## thermal ALD of Pt on Pt(111) from Pt(CH3)3Cp, then HI, then H2, doses: 10 Pa for 2 s then 100 Pa for 10 s then 100 Pa for 10 s, with 5 s purges
a mean-field microkinetic model on optB88-vdW//rev-vdW-DF2 (worse than guessing on published processes) results
remark: this model missed its lab check; the precursor already loosens a ligand as it lands; the model has no sink for the precursor's carbon, so any that stays limits growth; self-limited growth, with solid C favoured
net Pt growth per cycle (100 °C): 0.68 atoms/nm²
net Pt growth per cycle (400 °C): 1.6 atoms/nm²

## aqueous etching reaction in which HF acts with H3PO4 to split the Si–N bond of Si(OH)3-NHSi(OH)3 (a model cluster for Si3N4), 3 extra explicit H2O, [preassociated etchant] = 1 M, associative mechanism
ωB97M-V/C-PCM//B3LYP-D4 results
remark: this method missed its lab check; in ωB97M-V/SMD it lies below a neighboring minimum, so is no barrier from that side
Gibbs energy of the first transition state relative to the separated reactants (Si-F forms and 2 H transfers, 25 °C): 31.1 kJ/mol

## OH/H-terminated Si(100)-(2×1) (one of each per dimer, all OH on the same side of the dimer row), C atom (in a molecule with no bond to the surface; bonded to 3 H and O) of intact adsorbed SiMe3(OMe), adsorbed at a surface density of 0.85 × 10¹⁴ per cm²
PBEsol ΔSCF on r²SCAN+rVV10 geometries results
remark: not checked against measurements; the surface is metastable, as it has a lower form
core-level C 1s binding-energy shift (relative to C bonded to 3 H and O in gaseous SiMe3(OMe)): -0.35 eV

## Mo (Im-3m), C-H pair (interstitial C and interstitial H), 108-site supercell, 2.43 Å apart, sharing 2 host neighbours, C beside 6 Mo, H beside 4 Mo
PBEsol on rescaled r²SCAN geometries results
remark: not checked against measurements; the interaction reaches far, so further shells and periodic images may matter
binding energy (positive if they attract): 0.010 eV